First-principles data

When the initial uptake of tetrakis(dimethylamido)hafnium after the inhibitor (dimethylamino)trimethylsilane (100 Pa; a full layer wherever it stays) on clean (0001) surface of cobalt in comparison with amorphous HfO2 bearing 6.7 OH per square nanometer (gas-phase precursor at a pressure of 10 Pa) is calculated with transition-state theory on rev-vdW-DF2//r2SCAN+rVV10 (no better than guessing on published processes) (remark: this method missed its lab check on sticking probabilities; first steps on ideal surfaces, not a film's selectivity; one patch of a glass that a learned potential made; the limits are for a further step that takes 1 s or no time; this approach missed its lab check on selectivity; uptake on Co(0001) may be too high; uptake on HfO2 is rough), the lower limit of log10 r_uptake(Co(0001)) − log10 r_uptake(HfO2) at 150 °C is -6.4 and the upper limit of log10 of the uptake rate on Co(0001) over that on HfO2 at 150 °C is 6.5.